DFT results

- Pt2PdIn4 intermetallic in R-3m: PBEsol density of electronic states g(E) within roughly 0.2 eV on either side of the Fermi level 0.449 states/eV per atom, G_VRH 17.19 GPa, polycrystalline Young's modulus (Hill) 48.94 GPa, C11 111.0 GPa, C12 101.4 GPa, C13 98.37 GPa
- V2Cu intermetallic in Fmmm: LDA density of electronic states g(E) within roughly 0.4 eV on either side of the Fermi level 0.905 states/eV per atom
- Ga2AlSb3 (gallium aluminum antimonide) in P63mc, (10-10) surface plane, 7.5 Å film: HSE06 mean NN distance 2.619 angstrom, z_max − z_min of the slab's atomic positions 5.642 angstrom, shortest interatomic contact 2.574 angstrom
- ZrS2 in R-3m, sheet, 5 layers: MS2 effective mass of electrons 0.52 m_0
- Sr2MnGe2O7 melilite, sulfur dopant on an oxygen site (site 2 of 3), 1 in 28: r2SCAN+rVV10 (remark: doubtful: it includes the strain energy of another functional's geometry) substitution energy 2.07 eV
- Ag13In2 intermetallic in P-1, (110) surface plane, 7.8 Å film: r2SCAN+SOC workfunction 4.17 eV
- ordered Ta0.375Nb0.625As0.375P0.625 in Cm, neutral hydrogen in an interstitial position, 32-atom cell: r2SCAN+SOC density of electronic states g(E) within roughly 0.4 eV on either side of the Fermi level 0.252 states/eV per atom
- gamma-pentaniobium trisilicide, arsenic dopant on a silicon site, 1 in 12: r2SCAN+SOC substitution energy -0.05 eV
- VAu in P21/m, (010) surface, 4.1 Å film: HSEsol+SOC (remark: doubtful) workfunction 4.43 eV
- tetragonal hafnium oxide, cerium dopant on a hafnium site, 1 in 8: r²SCAN (remark: doubtful: two programs disagree under PBEsol) substitution energy 0.81 eV
- gallium(II) sulfide (GaS) in Pnnm, (001) surface plane, 10.9 Å film: r²SCAN mean NN distance 2.251 angstrom, z_max − z_min of the slab's atomic positions 9.620 angstrom, shortest interatomic contact 2.168 angstrom
- Sr2ScO3Cl (100) surface in P4/nmm, 8.1 Å film: HSE06 mean NN distance 2.268 angstrom, z_max − z_min of the slab's atomic positions 6.723 angstrom, shortest interatomic contact 1.944 angstrom
- Ir7In in Fm-3m, neutral Ir vacancy (next to 12 Ir), 32-atom cell: HSE06 density of electronic states g(E) within roughly 0.4 eV on either side of the Fermi level 0.497 states/eV per atom
- B2 RhAl in Pm-3m, Pt substituting for Rh, 1 in 16: PBEsol density of electronic states g(E) within roughly 0.4 eV on either side of the Fermi level 0.386 states/eV per atom
- inverse spinel nickel cobaltite in Imma, neutral antisite cobalt on the nickel sublattice, 28-atom cell: PBEsol (remark: doubtful) density of electronic states g(E) within roughly 0.4 eV on either side of the Fermi level 0.533 states/eV per atom, spin polarization near EF -58.04 %, total magnetic moment per cell 9 Bohr magnetons, maximum local spin moment 2.226 Bohr magnetons
- VWPd4 intermetallic in P4/mmm: PBEsol mean atomic volume 14.3 Å³ per atom
- NbW7 intermetallic in P4/mmm: optB88-vdW density of electronic states g(E) within roughly 0.4 eV on either side of the Fermi level 0.427 states/eV per atom
- W3Si5C8 in Cm, neutral Si-on-C antisite (site 4 of 8), 32-atom cell, from the pure elements: HSE06 (remark: doubtful: it includes the strain energy of another functional's geometry) energy of formation 2.19 eV
- Ca3MgN (calcium magnesium nitride) in Pm-3m, bismuth dopant on a magnesium site, 1 in 8: r2SCAN+rVV10 density of electronic states g(E) within roughly 0.4 eV on either side of the Fermi level 0.623 states/eV per atom
- Ta3Cu2Al3 intermetallic in P3m1: PET-OMAD-S (machine-learned potential) formation energy from the elements 0.00 eV/atom
- LaSbP2 (010) surface in Cm, 15.9 Å film: LAK (remark: doubtful: the cells may differ in a second way, such as a distortion that only some of them made, so their differences needn't come from the stated change) calculated E_gap 0.19 eV
- Zn2TiO4 in Fd-3m, neutral Ti vacancy, 28-atom cell: HSE06 calculated widest band gap in the vicinity of the Fermi level 2.362 eV, calculated gap between the highest occupied and lowest unoccupied levels 0.724 eV, total magnetic moment per cell 4 Bohr magnetons, maximum local spin moment 0.768 Bohr magnetons; vs measured: undoped Zn2TiO4 (cubic inverse spinel, Fd-3m): optical gap 3.56 eV (direct Tauc plot, phase assigned within multiphase powder, diffuse reflectance Tauc plot)
- alpha-iron disilicide: LDA density of electronic states g(E) within roughly 0.4 eV on either side of the Fermi level 0.423 states/eV per atom
- RbGeSbBr6 in P312: HLE16 mean electronic dielectric constant ε∞ 3.352, zero-frequency electronic refractive index (directional average) 1.831, birefringence Δn (ne − no) -0.280
- InBiS2, (100) film, about 12 Å thick (on the ordered crystal's own axes): HISS+SOC calculated E_gap 0.00 eV
- CsH6AsC2Se2 in C2/c, germanium dopant on an arsenic site, 1 in 4: HSEsol calculated widest band gap in the vicinity of the Fermi level 1.850 eV, calculated gap between the highest occupied and lowest unoccupied levels 1.558 eV, total magnetic moment per cell 1 Bohr magnetons, maximum local spin moment 0.303 Bohr magnetons
- Pd5S2 (palladium sulfide) in P-1, neutral sulfur vacancy defect, 28-atom cell: r²SCAN mean outward relaxation of the nearest neighbours around the defect -0.068 angstrom, largest displacement of a host atom 0.315 angstrom
- ordered Mg0.75Zn0.25O (100) surface in Imm2, 8.7 Å film: rigid-ion Morse (force field) surface formation energy 1.16 J m-2
- NaScP2S6 in Fdd2, bismuth dopant on a sulfur site (site 2 of 3), 1 in 24: PBEsol substitution energy 2.58 eV
- Ag2Al intermetallic in C2/c, (110) surface plane, 8.2 Å film: r²SCAN (remark: doubtful: a label or description may not fit the structure that was computed) surface formation energy 1.11 J m-2
- Ca2Nb2O7 in C2/m, (110) surface, 5.5 Å film: sX-LDA calculated E_gap 5.22 eV; vs measured: bulk Ca2Nb2O7 (phase not stated): band gap 4.3 eV (powder)
- Pb2UCoO6 (lead uranium cobalt oxide) in Fm-3m: r²SCAN mean atomic volume 13.8 Å³ per atom